Simulation summary

crystal, space group, system, functional, remark, result
monoclinic Zr2Hf6C3N5, "Cm, #8", "neutral vacant C site (VC) (site 3 of 3), 48-atom supercell, referenced to the pure elements", r²SCAN+D3(BJ), doubtful: it includes the strain energy of another functional's geometry, ΔEf 2.10 eV
tetragonal Al6GaYN8, "P-42m, #111", -, RS-DDH, -, calculated largest energy gap near the Fermi level 4.359 eV; calculated ε(lowest unoccupied) − ε(highest occupied) 4.359 eV
triclinic VMnP2O8F2, "P-1, #2", "neutral vacant O site (Va_O) (site 2 of 4), 28 atoms per supercell", LDA+U, -, total magnetic moment per cell 10 μ_B; largest on-site spin moment 3.738 μ_B
NiWSi, -, "(001) thin film, roughly 10 angstroms thick, using the ordered phase's crystallographic axes", r2SCAN, -, vacuum work function 4.58 eV
triclinic CrSr2BaF8, "P-1, #2", -, PBEsol+U, -, largest on-site spin moment 3.812 μ_B
monoclinic MoOI3Cl, "Cm, #8", -, rev-vdW-DF2, -, ρ_calc 5.164 g cm⁻³; average nearest-neighbor distance 2.378 Å; lattice parameter a 13.36 Å; b lattice parameter 3.768 Å; unit-cell edge length c 9.174 Å; lattice parameter β (conventional cell) 132.6 deg
CsCrTe2, R3m, "neutral Cs vacancy, 28-atom cell", PBEsol+U, "doubtful: the moment doesn't fit the electron count, so bands are partly filled on this k-mesh", total magnetic moment per cell 20.44 μ_B; largest on-site spin moment 3.703 μ_B
hexagonal W2N3, "P63/mmc, #194", "F replacing N (FN) (6-fold site), 4.17% F-doped", r²SCAN+D3(BJ), -, "lattice parameter a 2.898 Å; unit-cell edge length c 15.53 Å; ⟨dNN⟩ (dopant site, 6-fold coordination) 2.320 Å; relative variation of the volume per atom 1.382 %"
Pd2PtGe2, Cmc21, "(010) surface, 6.8 Å film", rev-vdW-DF2, doubtful: it includes the strain energy of another functional's geometry, surface energy per unit area 1.11 J/m²
monoclinic In3ScS6, "P21/m, #11", -, PET-OMat-S (machine-learned potential), -, atomic volume 21.5 Å³ per atom
MgLa2N2, I4/mmm, "Cd substituting for Mg, 1 in 5", rMS-RPBEl, doubtful: it includes the strain energy of another functional's geometry, substitution energy 0.27 eV
tetragonal AlIn2Sc3, "P4/mmm, #123", "neutral vacant Al site (VAl), 24 atoms per supercell", HSE06, -, mean density of states in a window of roughly ±0.4 eV centred on EF 0.608 states/eV per atom
(010) orthorhombic GaIn4Te5 surface, "Immm, #71", 9.2 Å slab, PBEsol, -, surface energy per unit area 0.26 J/m²
monoclinic La2Ba2Si3Ge, "Cm, #8", -, PBEsol, -, atomic volume 28.1 Å³ per atom
orthorhombic Cu2GeS3, "Imm2, #44", -, HSE06, -, mean density of states in a window of roughly ±0.4 eV centred on EF 0.015 states/eV per atom
r-BN, "R3m, #160", "neutral He interstitial (He_i), 50 atoms per supercell", r²SCAN+rVV10, -, largest displacement of a host atom 0.295 Å
(001) tetragonal Au2Nb surface, "I4/mmm, #139", 12.1 Å slab, HISS, doubtful, vacuum work function 4.31 eV
B-Ta2O5, C2/c, "(110) surface, 9.1 Å film", PBEsol, -, surface energy per unit area 1.06 J/m²
tetragonal Cd4SSeTe2, "I-42m, #121", "Cl replacing Se (ClSe), sublattice concentration 1/4", EV93, -, calculated largest energy gap near the Fermi level 1.090 eV; calculated ε(lowest unoccupied) − ε(highest occupied) 0.000 eV
(11-20) rhombohedral TiSrO3 surface, "R-3, #148", 5.4 Å slab, HSE06, -, average nearest-neighbor distance 1.957 Å; z_max − z_min of the slab's atomic positions 4.733 Å; shortest interatomic contact 1.767 Å
(101) tetragonal Al2ZnSe4 surface, "I-42m, #121", 9.7 Å slab, HSE06, -, CBM depth below vacuum 3.65 eV
B2 RhAl, Pm-3m, "Bi substituting for Al, 1 in 16", TM, -, mean density of states in a window of roughly ±0.4 eV centred on EF 0.495 states/eV per atom
trigonal ScTeI, "P3m1, #156", "neutral vacant Te site (VTe), 27-atom supercell, referenced to the pure elements", vdW-DF-C09, doubtful: it includes the strain energy of another functional's geometry, ΔEf 3.68 eV
tetragonal Zn7PtSr2, "P-4m2, #115", "neutral Xe interstitial (Xe_i), 30-atom supercell, referenced to the pure elements", r2SCAN, -, ΔEf 6.46 eV